DFT results

beryllium gallium boride (BeGaB) (F4̄3m) by r²SCAN → bulk elastic modulus 147 GPa
TmAsS (Pnma) by r²SCAN → ρ_calc 7.68 g cm⁻³, ΔE vs. competing phases -39 meV per atom, DOS at the Fermi level 0.01 per eV per atom
Na₃CaFe₂(PO₄)₃ (Cmcm) by r2SCAN+U → largest local moment 3.43 μB, μ_0M_s 0.00 T, energetic preference for ferromagnetism over the lowest-lying alternative ordering -2 meV per magnetic atom
Li₃Nb₃MoRu₄Ge₄ (R3m) by HSE06 → calculated band gap Eg 0.37 eV